With DFT (PBEsol), we obtain for β-bismuth tetratitanate ((001)-plane biaxial strain: +2%) a lowest optical phonon at the zone centre (negative if imaginary) of -49.80 cm⁻¹.
Calculations on Sr2Hf3O8 (C2/m) with DD-r2SCANH yield a theoretical band gap of 7.35 eV.
Experimentally, unstrained SiC (cubic, F-43m) has a smallest direct gap of 6.0 eV (300 K). With evGW0@r2SCAN, we obtain for SiC (P-6m2) (-3% uniaxial strain along [0001]) a theoretical smallest direct gap of 2.731 eV.
With MACE-MPA-0 (machine-learned potential), we obtain for AlIn3NP2As (Pm) a volume of 22.0 Å³ per atom.
Calculations on YZrCu2In2 (P-6m2) with PET-MAD-S 1.6 (machine-learned potential) yield a shear modulus (Hill average) of 44.87 GPa, a Young's modulus (Hill average) of 114.9 GPa, an elastic constant C11 of 151.2 GPa, an elastic constant C12 of 75.43 GPa, an elastic constant C13 of 55.54 GPa and an elastic constant C33 of 119.8 GPa.
With r2SCAN meta-GGA, we obtain for CrCdGaF6 (P312) a volume of 15.8 Å³ per atom.
Calculations on GdBr2I (Cmcm) with MVS yield a largest spin moment on one atom of 6.767 μB.
Calculations on Al5P3Sb2 (R3m) with DFT-LDA yield a theoretical band gap of 0.15 eV.